DFT results

We ran PET-OMat-S (machine-learned potential) on orthorhombic Ni3Cu3Sn2 (space group Pmmm) and found that its incompressibility is 136 GPa.
When Fe2SbO (space group I41/amd) (on the lattice of Fe2BiO) is calculated with DFT (PBEsol), the mean distance to the closest neighbouring atom is 2.145 Å and the avg. NN distance at the Sb site (20 neighbors) is 3.353 Å.
We ran HSE06 hybrid DFT on rhombohedral ordered Zn0.6Hg0.4Se (space group R3m) and found that its computed VBM–CBM gap is 0.70 eV.
We ran HSEsol on monoclinic Ba2SnO2S2 (space group P21/m) and found that its computed lowest direct band-gap energy E_dir is 3.405 eV and its median of the optical transition energies is 7.733 eV.